With HSE06 on r2SCAN geometries, we obtain for an O atom (bonded to 2 In and 1 Zn at 1.88 to 2.12 Å) in low-density a-InGaZnO₄ (ρ = 5.24 g/cm³) (quenched sample no. 1, free of defects) (remark: such values missed their lab check; a learned potential made the glass) a ¹⁷O quadrupole coupling constant (C_Q) of 4.23 MHz. Calculations on an O atom (bonded to 2 In and 2 Zn at 1.86 to 2.28 Å) in amorphous oxide with a metal composition of In:Ga:Zn = 5:1:3 (quenched sample no. 1, free of defects) with r2SCAN with semicore states (remark: such values missed their lab check; a learned potential made the glass) yield a ¹⁷O quadrupole coupling constant (C_Q) of 3.42 MHz.